Simulation summary

Formula & Symmetry & System & Theory & Remark & Result \\
\hline
Zr3GeO8 & I-42m & C substituting for O (4-fold site), 1 in 16 & PBEsol+SOC & - & net μ_spin per cell 2 μB; maximum atom-resolved spin moment 0.723 μB; max. abs. orbital moment on a single atom 0.001 μB \\
monoclinic Pd₃Ni₂ & No. 15 & - & HSE06 hybrid DFT & - & computed bandgap 0.00 eV \\
tetragonal KMoPO₅Cl & No. 129 & Se_P defect, site fraction 1/4 & r2SCAN meta-GGA & doubtful: the result may have an error that comes from the set-up or the analysis & maximum atom-resolved spin moment 0.494 μB \\
tetragonal ScZr₃Cu₄(1 1 0) & No. 123 & 6.8 Å thick layer & HSE06 hybrid DFT & - & workfunction 3.60 eV \\
orthorhombic TlHgCl₃(0 1 0) & No. 62 & 8.6 Å thick layer & HISS & - & electron affinity χ 3.21 eV \\
orthorhombic copper(III) oxide (Cu₂O₃) & No. 43 & (1 1 0)-oriented surface, 11.2 Å thick layer & r2SCAN meta-GGA & - & electron affinity χ 7.20 eV \\
tetragonal Fe₂ZnAl(1 0 0) & No. 119 & 7.2 Å thick layer & DFT-LDA & - & magnetization M 1.10 μB per atom \\
tetragonal MgY₂Ag₅ & No. 139 & neutral Ag_Mg defect, 32 atoms/cell & r2SCAN meta-GGA & - & DOS within ~0.4 eV of EF 0.484 states/eV per atom \\
ScGa3Al3N7 & Cm & P substituting for N (site 3 of 7), 1 in 21 & HSE06 hybrid DFT & - & computed widest gap in the density of states around EF 3.441 eV; computed energy separation between the highest filled and lowest empty states 3.441 eV \\
monoclinic CaTi₂WO₈ & No. 12 & - & optB86b-vdW & doubtful: it includes the strain energy of another functional's geometry & formation energy per atom -2.96 eV atom⁻¹ \\
tetragonal YZr₂Pd₉ & No. 123 & neutral Zr_Pd defect (site 1 of 4), 24-atom supercell, referenced to the pure elements & r2SCAN meta-GGA & - & formation energy E_f 3.42 eV \\
tetragonal TiAg₄ & No. 87 & - & EAM (force field) & - & average volume per atom 17.3 A^3/atom \\
rhombohedral BaNi₂P₂O₈ & No. 148 & Sn_P defect, site fraction 1/8 & BEEF-vdW & not the ground state & net μ_spin per cell 15 μB; maximum atom-resolved spin moment 1.597 μB \\
hexagonal Ti₂InN & No. 194 & - & r2SCAN-L & - & DOS within ~0.4 eV of EF 0.541 states/eV per atom \\
cubic rubidium hexabromotitanate(IV) (Rb₂TiBr₆) & No. 225 & Sb_Ti defect, site fraction 1/4 & r2SCAN meta-GGA & - & a 10.63 angstrom; mean distance between the dopant and its 6 nearest neighbours 2.688 angstrom; change in cell volume per atom 2.088 % \\
monoclinic In₃Ga₂Al₃As₈ & No. 8 & Ge_Al defect (site 1 of 3), site fraction 1/9 & SCAN+rVV10 & doubtful: it includes the strain energy of another functional's geometry & energy of substitution 1.81 eV \\